Calculated properties

According to SevenNet-0 (machine-learned potential), tetragonal Ti₂Zr₂O in #123 has an elastic stiffness constant C44 of 46.51 GPa, a Voigt-Reuss-Hill Poisson ratio ν_VRH of 0.346, a v_L (polycrystal) of 6.192 km s⁻¹, a polycrystalline transverse sound velocity of 3.002 km s⁻¹ and a Debye temperature from elastic constants of 392.6 K.

At the PET-OMat-S (machine-learned potential) level, tetragonal HfZrTi₂Pd₄Cu₄Ga₄ in #121 shows an elastic stiffness constant C44 of 41.56 GPa and a Voigt-Reuss-Hill Poisson ratio ν_VRH of 0.428.

According to CHGNet 0.3.0 (machine-learned potential), rhombohedral RuFeO₃ in #161 (remark: doubtful: it relaxed to a cell whose proportions differ from the given one's by over 8%) has an elastic stiffness constant C44 of 32.42 GPa, a Voigt-Reuss-Hill Poisson ratio ν_VRH of 0.413, a v_L (polycrystal) of 5.437 km s⁻¹, a polycrystalline transverse sound velocity of 2.092 km s⁻¹ and a Debye temperature from elastic constants of 319.6 K.

At the PBEsol level, Ta2RuSi2 in P4/mbm shows an elastic stiffness constant C44 of 132.4 GPa, a Voigt-Reuss-Hill Poisson ratio ν_VRH of 0.261, a v_L (polycrystal) of 5.941 km s⁻¹, a polycrystalline transverse sound velocity of 3.378 km s⁻¹ and a Debye temperature from elastic constants of 454.8 K.

At the MACE-MPA-0 (machine-learned potential) level, Sc6RuS2 in P-62m shows an elastic stiffness constant C44 of 61.07 GPa, a Voigt-Reuss-Hill Poisson ratio ν_VRH of 0.346, a v_L (polycrystal) of 5.267 km s⁻¹, a polycrystalline transverse sound velocity of 2.556 km s⁻¹ and a Debye temperature from elastic constants of 321.7 K.

According to PET-OMat-S (machine-learned potential), trigonal CoAgCu₂Al₆ in #156 has an elastic stiffness constant C44 of 54.29 GPa, a Voigt-Reuss-Hill Poisson ratio ν_VRH of 0.274, a v_L (polycrystal) of 6.067 km s⁻¹, a polycrystalline transverse sound velocity of 3.388 km s⁻¹ and a Debye temperature from elastic constants of 453.2 K.

According to PET-OMAD-S (machine-learned potential), HgCd4Se5 in I-4 has an elastic stiffness constant C44 of 21.70 GPa, a Voigt-Reuss-Hill Poisson ratio ν_VRH of 0.369, a v_L (polycrystal) of 3.395 km s⁻¹, a polycrystalline transverse sound velocity of 1.548 km s⁻¹ and a Debye temperature from elastic constants of 170.6 K.

According to MACE-MPA-0 (machine-learned potential), tetragonal Ag₁₂Sn₂BiP in #139 has an elastic stiffness constant C44 of 20.91 GPa, a Voigt-Reuss-Hill Poisson ratio ν_VRH of 0.407, a v_L (polycrystal) of 3.071 km s⁻¹, a polycrystalline transverse sound velocity of 1.217 km s⁻¹ and a Debye temperature from elastic constants of 152.8 K.